First-principles data

InAl7N2P6 (Pmm2), +2.4% uniaxial strain along [010], other dimensions held by r²SCAN-L => energy relative to the unstrained cell 5.875 meV/atom, uniaxial stress, positive in tension 4.468 GPa
Ca2InBi5 (I4/mmm) by PET-OMat-S (machine-learned potential) => formation energy -0.4 eV/atom
Pt2SeS (P4/mmm) by MVS => theoretical band gap 0.0 eV
Cr2Cu3Ge (P63/mmc) by OFR2 (remark: not the ground state) => volume 13 Å³/atom
PdTa2O6 (P42/mnm) by DFT-LDA (remark: doubtful: it includes the strain energy of another functional's geometry) => formation energy -2.5 eV/atom
Sn3Ge12Si (R3m), -0.8% biaxial strain in the (0001) plane by hybrid DFT (HSE06) => energy relative to the unstrained cell 1.589 meV/atom, mean in-plane stress, positive in tension -1.323 GPa
InB2N3 (P63/m) by M08-SO => theoretical smallest direct gap 5.600 eV
Ag2FeCuAs2O8 (P-4) by DFT (r2SCAN) => density of states within about 0.4 eV of the Fermi level 0.174 states/eV per atom, spin polarisation near the Fermi level -99.49 %, shear modulus (Hill average) 21.38 GPa, Young's modulus (Hill average) 57.39 GPa, elastic constant C11 163.9 GPa, elastic constant C12 88.70 GPa
Ag3Cu3Pt (Cmcm), +1% biaxial strain in the (100) plane by optPBE-vdW => density of states within about 0.4 eV of the Fermi level 0.314 states/eV per atom, energy relative to the unstrained cell 1.425 meV/atom, mean in-plane stress, positive in tension 1.365 GPa
VMo3Se7Te (P3m1) by HSE06+D3(BJ) => magnetic moment 0.1 μB/atom
Ni3Au6Sn2Bi (P3m1) by hybrid DFT (HSE06) => density of states within about 0.4 eV of the Fermi level 0.366 states/eV per atom
Ti2NbCo8Al (Fmmm), +2% biaxial strain in the (001) plane by DFT (r2SCAN) => lattice constant a 7.039 Å, lattice constant b 7.462 Å, lattice constant c 21.76 Å, density 7.985 g/cm³, mean distance to the nearest neighbour 2.482 Å, shortest distance from Nb to its first shell of neighbours 2.449 Å